Computed values

PBEsol on HSE06 geometries gives the Si_Zn–V_Zn pair in zincite (ZnO) (charge +2, spin 1, about Cs symmetry, nucleus: Zn with 4 O at 1.93 to 2.01 Å, 2.01 Å from the atom with the most spin, mean of 2 alike) (remark: the isotropic part lacks core polarization) an a_iso(⁶⁷Zn) of -7.55 MHz and an axial component (A∥ − A_iso)/2 of the ⁶⁷Zn hyperfine tensor of 1.16 MHz.